[r2SCAN] Fe4HfMo in F-43m: atomic volume = 14 Å3/atom